Simulation summary

transition-state theory on r2SCAN+rVV10 (no better than guessing on published processes) run on bare W(110) versus amorphous Si3N4 with 4.3 NH2 and 4.3 NH per nm², initial uptake of MoCl5 after the inhibitor (dimethylamino)trimethylsilane (100 Pa; a full layer wherever it stays), precursor at 10 Pa (remark: this method missed its lab check on sticking probabilities; first steps on ideal surfaces, not a film's selectivity; one patch of a glass that a learned potential made; the slab has a lower form; this approach missed its lab check on selectivity; uptake on Si3N4 may be too high; uptake on W(110) may be too high) finished: log10 of the ratio of the uptake rate on W(110) to that on Si3N4 at 250 °C = 0.0, log10 of the ratio of the uptake rate on W(110) to that on Si3N4 at 400 °C = 0.1, log10 of the ratio of the uptake rate on W(110) to that on Si3N4 at 550 °C = 0.5